Simulation summary

ωB97X-D3(BJ) gives the transition state for the gas-phase protolysis reaction Ta(CH₃O)₅ + N₂H₄ → Ta(NH₂NH)(CH₃O)₄ + CH₃OH (reaction path with 2S+1 = 1) a length of the breaking Ta–O bond of 2.26 Å, a Ta–O Mayer BO (bond being broken) of 0.46, a length of the breaking H–N bond of 1.43 Å, a H–N Mayer BO (bond being broken) of 0.33, a length of the forming Ta–N bond of 2.19 Å and a Mayer's bond order for the nascent tantalum-nitrogen bond of 0.76.